## clean Ni(100) surface, etch step HF(g) → F (on 2 Ni) + H (on 2 Ni) (HF breaking its H-F bond), lateral cell area of 0.96 nm²
transition-state theory on rev-vdW-DF2//r2SCAN+rVV10 results
remark: not checked against measurements
log10 r (r in s⁻¹ per free site) from the gas phase at 1 Torr, 25 °C: 2.9
log10 r (r in s⁻¹ per free site) from the gas phase at 1 Torr, 250 °C: 3.0
log10 r (r in s⁻¹ per free site) from the gas phase at 1 Torr, 600 °C: 3.2

## β-Si3N4(0001) with 6.0 F and 6.0 NH per nm², etch step (*N)2SiF2 + CH3F(g) → (*N)SiF3 + *N(CH3) (CH3F breaking the Si-N back bond; once the site has reacted with 1 HF; the site also has a dative bond to *NH2), 1.50 nm² cell
r2SCAN+rVV10 results
remark: one edge is a state of the slab's back
E_HOMO (slab, before reaction, vs. vacuum): -6.47 eV
LUMO level of the slab before the etch step (E_vac = 0): -1.86 eV